DFT results

PBEsol run on Nb₂MoIr₃Co₆ (No. 47), (001) plane strained biaxially by +2.4%, remaining dimensions unchanged finished: net magnetic moment μ = 0.1 μ_B/atom
r2SCAN run on Fe₈Co₄SiGe₃ (No. 215) finished: net magnetic moment μ = 1.5 μ_B/atom
PBEsol run on Fe₂RuNi₂Cu (No. 5), ++− spin pattern finished: net magnetic moment μ = 0.3 μ_B/atom
r2SCAN run on Co₅Ge₃ (No. 65) finished: net magnetic moment μ = 0.2 μ_B/atom